derived from the RPA on the volume (on PBEsol's orbitals) gives RbLaO2 (space group #166) a density by the RPA of 5.41 g/cm³.